First-principles data

1. (001)-oriented Hf4NO surface in P2_1/c, d_slab = 14.0 Å: mBEEF average DOS within approximately ±0.2 eV of the Fermi level 0.749 states/eV per atom
2. YSc2Cu, (110) slab, around 8 Å in thickness, indices relative to the ordered structure's axes, outermost Sc exchanged for Li: HSE06 average DOS within approximately ±0.2 eV of the Fermi level 0.772 states/eV per atom
3. (101)-oriented V3Fe2 surface in P4/mmm, d_slab = 11.2 Å: r2SCAN+rVV10 (remark: doubtful) average DOS within approximately ±0.2 eV of the Fermi level 0.767 states/eV per atom, spin polarization near EF 5.41 %, largest on-site spin moment 2.924 μ_B
4. (11-20)-oriented ZrNbCAs surface in P-3m1, d_slab = 6.7 Å: BEEF-vdW average DOS within approximately ±0.2 eV of the Fermi level 0.435 states/eV per atom